DFT results

AlN(10-10), with one NH2 on each top Al and one H on each top N, reaction N-H* + N-Ga(NH2)2* → (N)2Ga(NH2)* + NH3 (condensation; following N-H* + GaMe3 → N-GaMe2* + CH4 and then N-GaMe2* + NH3 → N-GaMe(NH2)* + CH4 and then N-GaMe(NH2)* + NH3 → N-Ga(NH2)2* + CH4; the grafted Ga is bonded to one N and one NH2 of the surface), 0.93 nm² cell by RPBE//r2SCAN+rVV10 (remark: not checked against measurements) => reaction energy ΔEr to the isolated products 1.20 eV, best-site reaction energy, products separated 0.73 eV, reaction energy with products still adsorbed 0.40 eV, desorption energy E_des (gaseous product) 0.80 eV
reaction Ni(iPr-dad)2* → Ni(CH3CH(CH2)NCHCHNCH(CH3)CH3)(iPr-dad)* + H* on Al-terminated NiAl(100), iPr-dad: 1,4-diisopropyl-1,4-diazabutadiene by optB88-vdW//rev-vdW-DF2 (remark: this method puts whole depositions too far uphill) => ΔrE for separately adsorbed species -4.16 eV
Al(C2H5)Br2* → AlBr2* + C2H5* step on Al-terminated D0₂₃ ZrAl3(110) by rev-vdW-DF2 (remark: this method puts whole depositions too far uphill) => ΔrE for separately adsorbed species 0.23 eV
decomposition of Si3H8* to SiH3SiH2SiH2* + H* over silicon-terminated CoSi2(111) with preadsorbed chlorine (9.0 atoms/nm²), 1.12 nm² of surface per periodic cell by optB88-vdW//rev-vdW-DF2 (remark: not checked against measurements; the surface itself rearranges; the layer rearranges into a higher form than its reference, and a lower one may exist; may include a further rebuilding of the surface) => ΔrE for separately adsorbed species 0.56 eV
scission of surface-bound SiFCH3 into surface-bound CH3 and SiF on the Si/Ti termination of Ti5Si3(0001) by RPBE//rev-vdW-DF2 (remark: not checked against measurements; the program warned about an electronic state) => ΔrE for separately adsorbed species -0.14 eV
bare monoclinic ZrO2(001), etch step F2(g) → 2 F (each on 2 Zr), with the surface's Zr-O and O-O formed, and Zr-O parted (F2 breaking its F-F bond), 1.07 nm² cell by HSE06-D3(BJ)//r2SCAN+rVV10 (remark: not checked against measurements; other bonds change too; the surface is metastable, as it has a lower form) => E(product) − E(separated reactants) -6.06 eV
amorphous Si2N2O with NH2, OH and NH surface densities of 1.7, 3.4 and 3.4 nm⁻², respectively, etch step (*N)(*O)2Si(NH2) + HF(g) + NH3(g) → (*O)2SiF(NH2) + *NH + NH3(g) (HF breaking the Si-N back bond, with NH3 as the proton's relay), at the Si atom initially bonded to two O (1.63, 1.64 Å) and two N (1.71, 1.72 Å), 1.72 Å bond cleaved, 1.18 nm² surface cell by r2SCAN+rVV10 (remark: not checked against measurements; its edge-sharing tetrahedra may be unusually reactive; one patch of a glass that a learned potential made; one site of one small amorphous model; the surface is metastable, as it has a lower form) => reaction energy ΔEr (free reactants → free products) -0.59 eV, energy of the adsorbed products relative to the separated reactants -1.33 eV, desorption energy E_des of the volatile product 0.73 eV
elementary step OCHCH2CO* + * → OCCH2CO* + H* on Ir(100) by r2SCAN+rVV10//rev-vdW-DF2 (remark: not checked against measurements) => ΔrE for separately adsorbed species -0.66 eV
reaction Al(iPr-amd)Cl* → Al(iPr-amd)* + Cl* on Al/Cu-terminated η2-CuAl(001) (axes b < c < a), iPr-amd: N,N'-diisopropylacetamidinate by rev-vdW-DF2 (remark: this method puts whole depositions too far uphill) => ΔrE for separately adsorbed species 0.73 eV
CH3CH2I* dissociation to CH2CH2I* + H* on PF3/Rh(111) with 3.0 PF3 species/nm², 1.01 nm² of surface per periodic cell by rev-vdW-DF2 (remark: not checked against measurements; an adsorbed state may be short-lived) => ΔrE for separately adsorbed species 0.36 eV
reaction Al(N(CH3)2)* → Al* + N(CH3)2* on Al/Rh-terminated RhAl(110) precovered with 4.0 Cl per nm², 1.01 nm² of surface per periodic cell by rev-vdW-DF2 (remark: this method puts whole depositions too far uphill; the layer rearranges into a higher form than its reference, and a lower one may exist; an adsorbed state may be short-lived) => ΔrE for separately adsorbed species 1.31 eV
surface reaction SiBr3Cl(a) → SiBr2Cl(a) + Br(a) on the Si termination of HfSi(210) (unit cell axes b < c < a) by rev-vdW-DF2 (remark: not checked against measurements) => ΔrE for separately adsorbed species -2.41 eV
a-SiOₓ (x = 1.5, Si44O66 model), reaction Si-O + H2 → Si-H + H-O of one molecule with one Si-O bond, at one 1.65 Å bond picked for a low product, with the attacked Si bonded to 2 O and 2 Si, and the leaving O to 2 Si at an angle of 153° to the bond by r2SCAN+rVV10 (remark: this method missed its lab check on reaction energies; the glass is a bond-switching model) => energy of reaction from the separated gas molecule and glass, negative when energetically favored 0.60 eV
the reaction Ta(CH3NCH2)(N(CH3)2)4* → Ta(N(CH3)2)4* + CH3NCH2* on N-terminated ε-TaN(10-11) by r2SCAN+rVV10//rev-vdW-DF2 (remark: this method puts whole depositions too far uphill) => ΔrE for separately adsorbed species -2.36 eV
Mo(110) with a terrace I coverage of 0.9 nm⁻², etch step *MoI + *I → MoI2(g) (the Mo is an adatom, and takes I from the terrace), simulation cell with a 1.12 nm² cross-section parallel to the surface by RPBE//r2SCAN+rVV10 (remark: not checked against measurements) => ΔE_rxn (to adsorbed products) 0.17 eV
the reaction Al(CH3CH(CH2)CH3)3Cl* + RuCl3* → Al(CH3CH(CH2)CH3)2Cl* + Ru(CH3CH(CH2)CH3)Cl3* on Al/Ru-terminated RuAl(110) by r2SCAN+rVV10//rev-vdW-DF2 (remark: this method puts whole depositions too far uphill; the slab's lower magnetic state isn't used) => ΔrE for separately adsorbed species -2.02 eV
the reaction Ni(CH3N(CH2)CH2CH(CH3)O)* → Ni* + CH3N(CH2)CH2CH(CH3)O* on Ni(111) by optB88-vdW//rev-vdW-DF2 (remark: this method puts whole depositions too far uphill) => ΔrE for separately adsorbed species 0.33 eV
Si3H8* → SiH3SiH2* + SiH3* on the Ni/Si-terminated NiSi(111) surface with 0.6 iPr-dad nm⁻² preadsorbed, 1.54 nm² cell, iPr-dad: 1,4-diisopropyl-1,4-diazabutadiene by optB88-vdW//rev-vdW-DF2 (remark: not checked against measurements; an adsorbed state may be short-lived) => ΔrE for separately adsorbed species -1.43 eV
Ta(110) with a terrace F coverage of 3.3 nm⁻², etch step *TaOF + *F → TaOF2(g) (the Ta is an adatom, and takes F from the terrace), simulation cell with a 1.23 nm² cross-section parallel to the surface by RPBE//r2SCAN+rVV10 (remark: not checked against measurements) => reaction energy to the adsorbed product in its most stable configuration found 0.17 eV
elementary step POF3* + * → PF2O* + F* on Pt(111) by RPBE//rev-vdW-DF2 (remark: not checked against measurements) => ΔrE for separately adsorbed species 0.58 eV
3C-SiC(001)-2×1 with H on all other surface sites, reaction H(g) + SiH3* → SiH2* + H2(g) (abstraction by a radical) at a surface Si atom, neighbouring Si site occupied by H, cell area 1.52 nm² by HSE06-D3(BJ)//r2SCAN+rVV10 (remark: not checked against measurements) => net reaction energy including product desorption, from separated reactants to separated products -0.76 eV, reaction energy ΔE, separated reactants → adsorbed products (before desorption) -0.81 eV, desorption energy E_des (gaseous product) 0.05 eV
fluorinated α-Al2O3(0001) with 15.3 F/nm², ligand transfer F* + CH3COCl → Cl* + CH3COF, which hands Cl to a top Al atom (originally bonded to 3 O and 3 F), simulation cell with a 1.37 nm² cross-section parallel to the surface by rev-vdW-DF2//r2SCAN+rVV10 (remark: not checked against measurements; a surface atom is also pulled from its site) => reaction energy before product desorption, relative to the separated reactants 1.97 eV
amorphous SiOCN with 11% H (modelled as Si40O40N18C10H14), reaction Si-C + HCl → Si-Cl + H-C of one molecule with one Si-C bond, at one 1.98 Å bond picked for a low transition state, with the attacked Si bonded to 3 O and 1 C, and the leaving C to 2 H and 2 Si at angles of 101°, 102° and 140° to the bond by PBE0-D3(BJ) on r2SCAN+rVV10 geometries (remark: the same calculation in r2SCAN+rVV10 missed its lab check on reaction energies; the glass is a bond-switching model; includes a lasting rearrangement of the glass) => energy of reaction from the separated gas molecule and glass, negative when energetically favored -2.91 eV
WCl* → W* + Cl* elementary step on the (112) facet of tetragonal WSi2 (Si termination, 12.1 Si/nm² precoverage), 1.24 nm² of surface per periodic cell by optB88-vdW//rev-vdW-DF2 (remark: this method puts whole depositions too far uphill; the surface itself rearranges; the layer rearranges into a higher form than its reference, and a lower one may exist) => ΔrE for separately adsorbed species -0.35 eV
otherwise clean InP(111)A-2×2, reaction Cl* + H* → HCl(g) (recombinative desorption) at two bonded surface atoms (In-Cl and P-H), cell cross-section 1.80 nm² parallel to the surface by RPBE//r2SCAN+rVV10 (remark: not checked against measurements) => reaction energy ΔEr to the isolated products 1.03 eV, reaction energy with products still adsorbed 0.97 eV, desorption energy E_des (gaseous product) 0.06 eV
decomposition of SiI2N(CH3)2* into SiIN(CH3)2* and I* over Si/Ti-terminated TiSi2(131) in the C54 phase (lattice constants ordered a < b < c) by rev-vdW-DF2 (remark: not checked against measurements; an adsorbate has partly split; a bond is so stretched that an adsorbate may be little more than its pieces) => ΔrE for separately adsorbed species -1.32 eV
the reaction SiH2Cl2* → SiH2Cl* + Cl* on Si-terminated MnP-type RhSi(011) (axes b < a < c) precovered with 12.6 Si per nm², 1.58 nm² cell by r2SCAN+rVV10//rev-vdW-DF2 (remark: not checked against measurements; the surface itself rearranges; the search may have missed a lower arrangement of the layer) => ΔrE for separately adsorbed species -0.83 eV
Ge(111) surface with each topmost Ge atom bonded to one H atom, etch step (*Ge)SiHF2 → *GeH + SiF2(g) (SiF2 leaving), computational cell spanning 1.25 nm² in the surface plane by HSE06-D3(BJ)//r2SCAN+rVV10 (remark: r2SCAN+rVV10 missed its lab check on desorption) => energy of reaction to form the isolated products 1.99 eV
normal-density amorphous SiO2 generated by bond switching, reaction Si-O + HBr → Si-Br + H-O of one molecule with one Si-O bond, single reaction site picked for a low TS: breaking bond 1.62 Å, first shell of attacked Si 4 O, first shell of leaving O 2 Si, angle at leaving atom 122° by PBE0-D3(BJ) on r2SCAN+rVV10 geometries (remark: the same calculation in r2SCAN+rVV10 missed its lab check on reaction energies; the glass is a bond-switching model; the attacked bond doesn't fully break) => energy of reaction from the separated gas molecule and glass, negative when energetically favored 0.33 eV
hydrogenated amorphous silicon carbide (a-SiC:H, 42 at.% H, Si40C44H60 cell), reaction Si-H + HBr → Si-Br + H2 of one molecule with one Si-H bond, representative 1.48 Å bond, attacked Si with 1 H, 1 C and 2 Si neighbours, leaving H with 1 Si neighbours by PBE0-D3(BJ) on r2SCAN+rVV10 geometries (remark: the same calculation in r2SCAN+rVV10 missed its lab check on reaction energies; the glass is a bond-switching model; includes a lasting rearrangement of the glass) => energy change on reaction (starting from the free gas and the empty glass, by-product lost to the gas phase, negative if energetically favoured) -0.09 eV
bare Co(0001), reaction F* + SiMe3* → SiMe3F (ligand's removal by a reducing agent's fragment; following SiMe3F → SiMe3* + F*; the grafted Si is bonded to three Co of the surface), 0.84 nm² cell by RPBE//r2SCAN+rVV10 (remark: not checked against measurements; its electronic state is in doubt) => reaction energy with products still adsorbed -0.92 eV, desorption energy E_des (gaseous product) -0.35 eV
P-doped amorphous SiO2 (PSG) with eight Si atoms for every P atom (simulation cell Si32P4O74), reaction P-O + HBr → P-Br + H-O of one molecule with one P-O bond, at a representative 1.54 Å P–O bond, attacked P coordinated by 4 O, leaving O by 1 P and 1 Si, P–O–Si angle 157° by rev-vdW-DF2 on r2SCAN+rVV10 geometries (remark: the same calculation in r2SCAN+rVV10 missed its lab check on reaction energies; the glass is a bond-switching model) => energy of reaction from the separated gas molecule and glass, negative when energetically favored 0.90 eV